At the HSEsol level, a sheet of InGaSSe2 (space group R3m) (2 layers) (remark: doubtful: the run may have ended in a false, metastable or unconverged electronic or spin state) shows an ionization potential of 4.0 eV.